Simulation summary

RhSi (space group Pnma), Pt migration by the vacancy mechanism, on Rh's site, paired with a vacancy of Rh, axes b < a < c
functional: PBEsol on r²SCAN geometries
remark: not checked against measurements
impurity–vacancy binding energy (positive if attractive): 0.23 eV

Mo3Al (space group Pm-3n), Ta migration by the vacancy mechanism, on Mo's site, paired with a vacancy of Mo
functional: optB86b-vdW on r²SCAN geometries
remark: not checked against measurements
impurity–vacancy binding energy (positive if attractive): 0.17 eV

IrO2 (space group P42/mnm), Pt migration by the vacancy mechanism, on Ir's site, paired with a vacancy of Ir
functional: RPBE on r²SCAN geometries
remark: not checked against measurements; a structure wasn't relaxed in its final electronic state
impurity–vacancy binding energy (positive if attractive): 0.06 eV

N1 Ta2 (space group P-31m, trigonal), vacancy-mediated Hf diffusion, replacing tantalum, with a tantalum-site vacancy as its partner
functional: PBEsol on r²SCAN geometries
remark: not checked against measurements
impurity–vacancy binding energy (positive if attractive): 0.03 eV